r2SCAN+rVV10 predicts that Na2TlLaCl6 (R3) has an average Bader charge of Na of 0.88 e, an average Bader charge of Tl of 0.77 e, an average Bader charge of La of 2.12 e and an average Bader charge of Cl of -0.78 e.

r²SCAN predicts that Cu3SbSe4 (P-43m) has an average Bader charge of Cu of 0.44 e, an average Bader charge of Sb of 1.02 e and an average Bader charge of Se of -0.58 e.

r²SCAN gives CeOs4B4 (P42/n) an average Bader charge of Ce of 1.67 e, an average Bader charge of Os of -0.25 e and an average Bader charge of B of -0.16 e.

r²SCAN predicts that CeRhGe (Pnma) has an average Bader charge of Ce of 1.41 e, an average Bader charge of Rh of -0.99 e and an average Bader charge of Ge of -0.42 e.

r²SCAN gives LiZn(CO3)(OH) (Pmn21) an average Bader charge of Li of 0.90 e, an average Bader charge of Zn of 1.37 e, an average Bader charge of H of 0.63 e, an average Bader charge of C of 2.36 e and an average Bader charge of O of -1.31 e.

r2SCAN+rVV10 gives Ba2SbAs2 (P4/mbm) an average Bader charge of Ba of 1.27 e, an average Bader charge of Sb of -0.67 e and an average Bader charge of As of -0.93 e.

r2SCAN+U predicts that BaInMoF6 (P-3) has an average Bader charge of Ba of 1.75 e, an average Bader charge of In of 0.95 e, an average Bader charge of Mo of 2.14 e and an average Bader charge of F of -0.81 e.

r²SCAN predicts that Mo4ZnGeC2 (P-6m2) has an average Bader charge of Mo of 0.91 e, an average Bader charge of Zn of -0.20 e, an average Bader charge of Ge of -0.47 e and an average Bader charge of C of -1.48 e.

r²SCAN gives Rb2AcNpO6 (Fm-3m) an average Bader charge of Rb of 0.86 e, an average Bader charge of Ac of 2.31 e, an average Bader charge of Np of 2.93 e and an average Bader charge of O of -1.16 e.

r²SCAN predicts that MgAg2Zn6 (Immm) has an average Bader charge of Mg of 1.56 e, an average Bader charge of Ag of -0.25 e and an average Bader charge of Zn of -0.18 e.

r²SCAN gives Ca2LaSiN (P4/mmm) an average Bader charge of Ca of 1.36 e, an average Bader charge of La of 1.52 e, an average Bader charge of Si of -2.30 e and an average Bader charge of N of -1.95 e.

r²SCAN gives Ag2Cr3NbS8 (P1) an average Bader charge of Ag of 0.45 e, an average Bader charge of Cr of 1.40 e, an average Bader charge of Nb of 2.04 e and an average Bader charge of S of -0.89 e.

r²SCAN predicts that Mn2RhGe (F-43m) has an average Bader charge of Mn of 0.59 e, an average Bader charge of Rh of -0.91 e and an average Bader charge of Ge of -0.28 e.

r2SCAN+rVV10 predicts that ThICl (P21/m) has an average Bader charge of Th of 1.37 e, an average Bader charge of I of -0.61 e and an average Bader charge of Cl of -0.77 e.

r²SCAN predicts that Sc6O5N (C2/m) has an average Bader charge of Sc of 1.66 e, an average Bader charge of O of -1.57 e and an average Bader charge of N of -2.11 e.

r²SCAN gives TaPt3 (P63/mmc) an average Bader charge of Ta of 1.84 e and an average Bader charge of Pt of -0.61 e.